Computed values

| Crystal | Symmetry | System | Theory | Result |
|---|---|---|---|---|
| PdTeO3 | P21/m, monoclinic | biaxially strained by -0.5% in the (001) plane | GW (G0W0 from r2SCAN) | theoretical smallest direct gap 2.056 eV |
| Rh2In2Sn | P-3m1 | - | SevenNet-l3i5 (machine-learned potential) | bulk modulus 110 GPa |